We ran DFT (PBEsol) on dysprosium arsenide [Fm-3m] and found that its PBEsol gap of the bands other than f, at the valence in the Hubbard-I limit is 0.0 eV.